Computed values

Task: estimate the r²SCAN result for Cu3InS4 [Pmn21].
Answer: mean atomic volume 19 Å³/atom

Q: What does r²SCAN give for Sc3Zr4Al [Immm]?
A: The absorptive part ε_2 of the interband dielectric function averaged from 800 to 2500 nm is 36.

Q: What does r²SCAN give for orthorhombic Sc7Sb2Te2 [Imm2]?
A: The bulk modulus B is 72 GPa.

Q: What does r²SCAN give for tetragonal Mg2PdIn [P4/mmm] (remark: metallic, and in good metals electrons carry most of the heat)?
A: The electronic part of the thermal conductivity at room temperature derived from the electrical resistivity via the W–F law is 120 W/(m·K), the B/G is 2.23, the longitudinal speed of sound is 4.20 km s⁻¹, the transverse elastic wave velocity v_t is 2.23 km s⁻¹, the v_m is 2.49 km s⁻¹, the Debye temperature T_D is 278 K and the minimum lattice thermal conductivity κ_min is 0.68 W/(m·K).